DFT results

Within PBEsol ΔSCF on r2SCAN+rVV10 geometries, a surface Si atom (bonded to 4 Si, and to Zr of the adsorbate; 1.5 Å below the adsorbate-free surface's top heavy atom) beside reacted ZrCl4 (split into Cl2Zr (on Si) and 2 × Cl (on Si)) on clean Si(100)-p(2×2) with buckled dimers (coverage = 0.85/nm2) (remark: its lab check passed, but had no case like this; other products may be lower) is found to have a Si 2p3/2 BE (vs. E_vac of the adsorbate-free surface, one-point calibration to experiment) of 104.37 eV and a Si 2p3/2 core-level shift with respect to the substrate line of 0.03 eV.